First-principles data

Calculations on V₆O (space group P3̄1m, #162) with LDA yield an electronic DOS in a window of about ±0.2 eV centered on the Fermi energy of 1.430 states/eV per atom.

Calculations on Zr₂PdNiCu₂In₂ (space group P4̄m2, #115) with HISS yield a calculated electronic band gap of 0.0 eV.

Calculations on PtCu₆Ga (space group P6̄m2, #187) with r²SCAN yield a volume of 12 Å³ per atom.

With r2SCAN+D3(BJ), we obtain for VSSe (space group Cm, #8) (ferromagnetic (010) sheets with alternating magnetization) a magnetic moment of 0.0 μ_B/atom.

With TM, we obtain for Au₂AsPO₈ (space group P4̄, #81) an E_f of -1.0 eV per atom.

Calculations on AgCNSe (space group Pnnm, #58) (lattice parameters set to AgCNS values) with HSE yield a calculated Eg (direct) of 3.101 eV and a median photon energy of the optical transitions of 7.659 eV.

Calculations on YFeI (space group P-3m1) (on the lattice of YGaI) with vdW-DF2 yield an electronic DOS in a window of about ±0.2 eV centered on the Fermi energy of 0.528 states/eV per atom, a spin polarization ratio near the Fermi energy of -65.26 % and a largest local magnetic moment (spin contribution) of 1.494 μB.

Calculations on Mg3Hg2S3Te2 (space group I-4m2) with vdW-DF3-opt1 yield a calculated electronic band gap of 0.4 eV.